Simulation summary

At the r2SCAN with spin-orbit coupling level, FeRhO₃ in R3c, #161 shows a weak ferromagnetic component of the moment per magnetic ion of 0.024 μ_B and a canting angle of the magnetic moments of 0.39 °.